Calculated properties

A surface Co atom (bonded to 9 Co, and to C of the adsorbate; level with the adsorbate-free surface's top heavy atom; one of 3 alike) beside the adsorbed product of the step AlMe3 → AlMe2* + Me* on Co(0001) (clean surface) (θ = 1.19 nm⁻²) was studied in PBEsol ΔSCF on r²SCAN+rVV10 geometries (remark: its lab check passed, but had no case like this; its calibration, in a metal, may not carry over; the product may have lower forms; about the mean of a spin-split line), where its core-level Co 2p3/2 binding energy (from the Fermi level, calibrated to one measured line) equals 778.19 eV.